Within r2SCAN, a neutral aluminum monovacancy (next to 8 Cu and 4 Ni) in Al2Cu5Ni (space group P4/mmm) (32-atom host supercell) is found to have a mean outward shift of the defect site's first shell of neighbours of -0.027 Å and a largest shift of a host atom of 0.054 Å.
Within PBEsol, a (100)-oriented surface of BeSe2Zn (space group Pmn21) (9.5 Å thick) is found to have an ionization energy of 5.8 eV.
IrPb (space group Cmcm) was studied in r2SCAN, where its lattice constant a equals 4.147 Å, its lattice constant b equals 7.187 Å, its lattice constant c equals 5.665 Å, its density equals 15.71 g/cm³, its mean distance to the nearest neighbour equals 2.782 Å and its mean distance from Pb to its 6 nearest neighbours equals 2.782 Å.
A neutral Mo vacancy (site 1 of 7) in Ti3Mo13 (space group Amm2) (32-atom cell, Ti-rich) was studied in PBEsol, where its defect formation energy equals 3.4 eV.